{"compound": "rhombohedral YCuAl4Ge2", "space_group": "R-3m, no. 166", "method": "vdW-DF", "DOS within ~0.2 eV of EF [states/eV per atom]": 0.185}
{"compound": "CrB-type ScSi", "space_group": "Cmcm", "system": "+3% biaxial strain in the (100) plane, other dimensions held", "method": "mBEEF", "DOS within ~0.2 eV of EF [states/eV per atom]": 0.525, "Fermi velocity averaged over the Fermi surface [10⁵ m/s]": 4.330, "strain energy per atom [meV per atom]": 21.52, "direction-averaged in-plane stress σip (positive for tension) [GPa]": 6.774}
{"compound": "full-Heusler TiRu2Si", "system": "ε_[110] = -0.5%, uniaxial", "method": "LDA", "DOS within ~0.2 eV of EF [states/eV per atom]": 0.037}
{"compound": "Ir5Pd", "space_group": "P4/mmm", "system": "on the lattice of Pt5Pd", "method": "r2SCAN+rVV10", "DOS within ~0.2 eV of EF [states/eV per atom]": 1.103}
{"compound": "B11 TiAu", "method": "rSCAN", "DOS within ~0.2 eV of EF [states/eV per atom]": 0.495, "Fermi velocity averaged over the Fermi surface [10⁵ m/s]": 4.197}
{"compound": "AgCu2I4", "space_group": "P-42m", "system": "+1% biaxial strain in the (110) plane", "method": "HSE", "DOS within ~0.2 eV of EF [states/eV per atom]": 0.590}
{"compound": "Hf3TaNi4", "space_group": "P4/mmm", "method": "GGA-PBEsol", "DOS within ~0.2 eV of EF [states/eV per atom]": 0.993}
{"compound": "tetragonal Sc5In4Sn", "space_group": "P4/mmm, no. 123", "method": "GGA-PBEsol", "DOS within ~0.2 eV of EF [states/eV per atom]": 1.092}
{"compound": "tetragonal BaIn6Pb2", "space_group": "P4/mmm, no. 123", "method": "GGA-PBEsol", "DOS within ~0.2 eV of EF [states/eV per atom]": 0.569}
{"compound": "orthorhombic ZrTiSiGe", "space_group": "Pmmm, no. 47", "method": "revTPSS", "DOS within ~0.2 eV of EF [states/eV per atom]": 0.498, "Fermi velocity averaged over the Fermi surface [10⁵ m/s]": 4.316}
{"compound": "orthorhombic Nb2MoAs6", "space_group": "C222, no. 21", "method": "mBEEF", "DOS within ~0.2 eV of EF [states/eV per atom]": 0.423}
{"compound": "orthorhombic LiHgBi", "space_group": "Cmcm, no. 63", "method": "HSE", "DOS within ~0.2 eV of EF [states/eV per atom]": 0.343}
{"compound": "rhombohedral perovskite LaCuO3", "system": "ε_[11-20] = -1%, uniaxial", "method": "r²SCAN", "DOS within ~0.2 eV of EF [states/eV per atom]": 0.247, "strain energy per atom [meV per atom]": 0.518, "applied uniaxial stress (σ > 0 for tension) [GPa]": -1.336}
{"compound": "trigonal Sn2ZrS4Te2", "space_group": "P-3m1, no. 164", "system": "external pressure of 6 GPa", "method": "HSEsol", "DOS within ~0.2 eV of EF [states/eV per atom]": 0.201}
{"compound": "orthorhombic ScCu3O6", "space_group": "Cmmm, no. 65", "system": "ε_[010] = -1%, uniaxial", "method": "v2-sregTM", "DOS within ~0.2 eV of EF [states/eV per atom]": 0.664}
{"compound": "PdAu2AgIn2", "space_group": "R3m", "method": "HSE", "DOS within ~0.2 eV of EF [states/eV per atom]": 0.339}